DFT results

Compound & Space group & System & Method & Remark & Mean distance to the nearest neighbour [Å] & Distance between the film's outermost nuclei [Å] & Shortest distance between two atoms [Å] \\
\hline
Mn₅Ge & Cmmm & (100) slab, 3.7 Å slab & DFT (PBEsol) & doubtful & 2.402 & 2.612 & 2.371 \\